Calculations on Sc<sub>2</sub>NaRbS<sub>4</sub> in P-6m2 with HSE yield a calculated band-gap energy of 2.78 eV.